Q: What does DFT (LDA) give for CsCl-type CuY?
A: The D(E) averaged from about 0.4 eV below to about 0.4 eV above EF is 0.735 states/eV per atom.